Simulation summary

* the reaction CH3CHCH2* → CH3CCH2* + H* on Hf/N-terminated HfN(100): RPBE//rev-vdW-DF2 activation energy from the adsorbed reactant 1.10 eV, ETS relative to the gas-phase reactant 0.86 eV
* β-Si3N4 in P63/m, Ge on Si's site next to Ge on Si's site, net spin 1 μB at charge -1 and 0 μB at charge -2, in a metastable form at charge -1: DD-r2SCAN + one-dimensional multiphonon theory with HSE06 coupling (remark: it has rearranged away from the named sites; one charge is never the lowest (negative U); from an extrapolated curve; such values missed their lab check badly, and real capture can be far faster) σn(T = 300 K) for direct multiphonon capture of an electron at a defect of charge -1 3.4e-21 cm²
* Co(CH₂CHCH₂)(CO)₃ on the Co/Si-terminated (100) surface of CoSi at an initial CH₂CHCH₂ coverage of 2.6 nm⁻², in-plane cell area 1.56 nm²: RPBE//rev-vdW-DF2 (remark: the same calculation in rev-vdW-DF2 missed its lab check on clean surfaces; an adsorbed state may be short-lived) ΔΔE_ads vs. clean surface (positive = weaker binding) 1.45 eV
* α-In₂Se₃-type GaInSSe₂ monolayer, atomic planes Se/Ga/S/In/Se from bottom to top, polar form = the one with the fourfold metal at the bottom, this one polar too but AbBaC-stacked, with the cell kept at the polar form's: DFT-r2SCAN (remark: not checked against measurements) relative energy (polar phase set to zero) 9.06 meV per 5-atom cell